TlErMo₂O₈ (P3̄m1) was studied in r²SCAN (remark: 4f levels left out), where its calculated least direct gap equals 4.22 eV, its calculated band gap with spin-orbit coupling equals 4.19 eV and its calculated least direct gap with spin-orbit coupling equals 4.19 eV. AcAl₂CrO₆ (C2/c) was studied in HSE, where its calculated least direct gap equals 4.71 eV and its calculated band gap with spin-orbit coupling equals 4.62 eV. Within HSE, Ba₂HfTcO₆ (Fm3̄m) is found to have a calculated least direct gap of 2.62 eV. SrMn₃O(PO₄)₃ (P2₁/m) was studied in HSE, where its calculated least direct gap equals 2.47 eV. Within HSE, Ca₂InCl₅ (Cmcm) is found to have a calculated least direct gap of 4.83 eV and a calculated band gap with spin-orbit coupling of 4.36 eV. Within HSE, Yb₂Ti(BO₃)₂ (C2/m) is found to have a calculated least direct gap of 1.91 eV. C₁₈H₁₅IO₂S (P2₁) was studied in r²SCAN+rVV10, where its calculated least direct gap equals 2.92 eV and its calculated band gap with spin-orbit coupling equals 2.90 eV. Within r²SCAN+U, SrFeBP₂O₈(OH)₂ (C2/c) is found to have a calculated least direct gap of 2.82 eV. BaSc2(SeO3)4 (P-1) was studied in GW (G₀W₀@r²SCAN), where its calculated least direct gap equals 6.87 eV, its quasiparticle weight at valence top equals 0.78, its quasiparticle weight at conduction bottom equals 0.81, its calculated band gap with spin-orbit coupling equals 6.86 eV and its calculated least direct gap with spin-orbit coupling equals 6.86 eV. Within HSE, Ba2MnZrS5 (Cmc21) is found to have a calculated least direct gap of 1.75 eV. CaEuAl3O7 (P21) was studied in HSE, where its calculated least direct gap equals 3.24 eV. BiIrBr6 (C2) was studied in r²SCAN+rVV10, where its calculated least direct gap equals 1.85 eV and its calculated band gap with spin-orbit coupling equals 1.40 eV.